Calculated properties

When a surface O atom (bonded to 3 Mo, and to Ru of the adsorbate; 0.1 Å above the adsorbate-free surface's top heavy atom) beside reacted (benzene)(1,3-cyclohexadiene)ruthenium (split into C6H8Ru (on Mo and O) and C6H6 (with no bond to the surface)) on Mo(110) with one threefold-site O atom per two top-layer Mo atoms (2×1 periodicity) (surface coverage 0.89 nm⁻²) is calculated with r2SCAN+rVV10 (remark: other products may be lower), the min. O-Mo bond distance is 2.02 angstrom, the longest O–Mo bond length is 2.23 angstrom and the surface–adsorbate O–Ru bond length is 2.13 angstrom. When the reaction Si-O + H2O → Si-OH + H-O of one molecule with one Si-O bond in compacted SiO2 glass (one bond selected for low E_product, r = 1.64 Å, θ(Si–O–Si) = 123°, nearest neighbors of attacked Si: 4 O, of leaving O: 2 Si) is calculated with r2SCAN on r2SCAN+rVV10 geometries (remark: not checked against measurements; the glass is a bond-switching model), the reactant complex energy with respect to the isolated molecule and the empty glass is 0.15 eV.